DFT results

With r2SCAN+rVV10, we obtain for As at an interstitial site in galena (PbS) a Q$_{Bader}$(As), q = +1 of 0.29 e and a Q$_{Bader}$(As), q = -1 of -0.30 e.
With r2SCAN+rVV10, we obtain for As on Se's site in orthorhombic Sb2Se3 (Pnma) (on the 4c site with 5 Sb neighbours at a mean 3.00 Å) a Q$_{Bader}$(As), q = +5 of 0.51 e and a Q$_{Bader}$(As), q = -1 of -0.59 e.
With r2SCAN+rVV10, we obtain for a neutral As atom on C's site in clean diamond(001)-2×1 slab (surface supercell of 1.01 nm²) (remark: a carrier lies partly on the slab's underside; the reference's carrier lies at the surface, so it depends on that one's depth) a Bader charge of the As atom (in the third atomic layer (between the dimer rows)) of 1.62 e, a Bader charge of the As atom (in the fourth atomic layer (between the dimer rows)) of 1.61 e and a QTAIM charge of the As atom in the sixth atomic layer of 1.71 e.